DFT results

Within HSE, orthorhombic AlBiO₃ (No. 54) is found to have a calculated direct gap E_g^dir of 3.56 eV, a density ρ of 7.05 g cm⁻³ and an energy above the convex hull of competing phases of 49 meV per atom. Measurements on AlBiO3 (perovskite, R3c) find a density of 8.201 g/cm³ (from unit-cell volume).
Within r2SCAN+rVV10, rhombohedral Bi₂Se₆Sr₃ (No. 166) is found to have a ΔH_f of -1.47 eV/atom.
monoclinic Nb₂PdSe₆ (No. 9) was studied in r2SCAN+rVV10, where its volume per atom equals 22.9 Å³/atom.
Within r2SCAN, against HSE06's band edges, phosphorus replacing sulfur in monoclinic HfO₂S₂Zr (No. 4) is found to have a donor ionisation energy (E_C − E_D) of 2.49 eV, an acceptor level position above E_v of 1.24 eV, a defect emission peak energy of 1.94 eV and a classical carrier capture barrier ΔE_b of 2.05 eV.
trigonal Ba₂Mn₃O₁₂Rb₂Te (No. 164) was studied in r2SCAN+U, where its surface energy weighted by Wulff facet area fractions equals 0.48 J m⁻², its percentage of total facet area from the dominant form in the equilibrium morphology equals 79 %, its flatness of the crystal's equilibrium form equals 1, its elongation of the Wulff polyhedron equals 3.26, its Wulff shape sphericity Ψ equals 0.79 and its formation energy of a 5 nm nanoparticle equals -2.013 eV/atom.
Ba24HgHf5O34(O2) (P1) was studied in r2SCAN0, where its volume per atom equals 18.3 Å³/atom.
The (100) surface of WRh4Zn3 (P4/mmm) was studied in r²SCAN (remark: on the RhZn side of (100), with the saddle 0.60 eV below the gas), where its DFT-r2SCAN reaction barrier for H₂ dissociation starting from the free molecule and clean surface equals 0 eV.
The (0001) surface of Ta6V13WS38 (P-3) was studied in r²SCAN, where its molecular CH₄ adsorption energy (DFT, r2SCAN) equals -0.12 eV.
Within r²SCAN, monoclinic LuN₃W (No. 15) (remark: without LO-TO splitting) is found to have a top zone-centre optical mode of 986 1/cm.
Ba2Al9 (Cmcm) was studied in revTPSS, where its density ρ equals 3.48 g cm⁻³ and its Fermi-level density of states equals 0.33 per eV per atom.
monoclinic K₂Mg₆NaO₁₂RbSn₂ (No. 12) was studied in r2SCAN+rVV10, where its volume per atom equals 11.7 Å³/atom.
rhombohedral CNb₂Se₂ (No. 166) was studied in r2SCAN+rVV10, where its volume per atom equals 17.2 Å³/atom.